Ge8 Mo2 Ti1 W1 (space group Pm, #6) was studied in DFT-PBEsol, where its average distance d_avg from Mo to the 9 nearest atoms equals 2.669 Å and its average distance d_avg from W to the 9 nearest atoms equals 2.676 Å.